crystal, symmetry, theory, R(450 nm) [%], R(550 nm) [%], R(633 nm) [%], R(650 nm) [%]
NbV₂Al₄, I4/mmm, DFT (r2SCAN), 48, 53, 49, 49